MACE-MPA-0 (machine-learned potential) run on Ca3Pt2Rh2Ge4 (C2/m), Si substituting for Ge (3-fold site), 1 in 12 finished: substitution energy = -0.13 eV
r2SCAN+SOC run on NaLi2LaP2 (P-3m1), (10-10) slab, 11.1 Å film finished: calculated smallest direct gap = 1.086 eV
DFT (LDA) run on Ba2HgPSb (P21/m) (remark: doubtful: it includes the strain energy of another functional's geometry) finished: formation energy = -0.87 eV/atom
hybrid DFT (HSE06) run on 15R-SiC (R3m), cadmium replacing silicon (site 5 of 5), 1 in 35 finished: calculated widest gap near the Fermi level = 2.007 eV, calculated gap between filled and empty levels = 0.141 eV, net spin moment of the cell = 2 μB, largest spin moment on one atom = 0.272 μB [lab value: undoped SiC (15R, R3m): band gap 3.0 eV (indirect)]